compound & symmetry & theory & calculated E$_g$ [eV] \\
\hline
H$_2$MnO$_2$ & C2/m, monoclinic & r2SCAN+rVV10 & 1.57 \\